Simulation summary

Crystal, Space group, System, Functional, Remark, Result
CaCdZn2S4, "Amm2, No. 38", "uniaxial ε_[100] = +1.5%, ε⊥ = 0", HSE06 hybrid DFT, -, calculated lowest direct bandgap 2.739 eV
LaY2AlN, "P4/mmm, No. 123", -, HSE06 hybrid DFT, doubtful: it includes the strain energy of another functional's geometry, heat of formation -0.96 eV/atom
BaAg2TiF8, "P2/m, No. 10", (100) plane strained biaxially by +0.75%, HSE06 hybrid DFT, -, calculated band gap 3.82 eV
TaIrPtZn, "I-4m2, No. 119", -, DFT (PBEsol), -, single-crystal elastic constant C13 203.7 GPa; single-crystal elastic constant C33 429.6 GPa; single-crystal elastic constant C44 102.0 GPa; Poisson's ratio (Hill) 0.341; polycrystalline P-wave velocity 4.675 km s⁻¹; transverse wave speed cT in a polycrystalline solid 2.299 km s⁻¹